Calculated properties

| formula | symmetry | functional | modulus of rigidity [GPa] | Young's modulus E [GPa] |
|---|---|---|---|---|
| SrCoSi | #129 | DFT-r2SCAN | 30 | 74 |